DFT results

Re at the symmetric Σ17 [001] tilt grain boundary with (530) boundary plane in bcc Mo, solute swapped for a Mo atom 3.6 Å from the plane of the boundary, one per 0.87 nm² of boundary area by DFT-r2SCAN (remark: this method missed its lab check) → segregation energy from a substitutional site in bulk Mo (negative if bound) -0.08 eV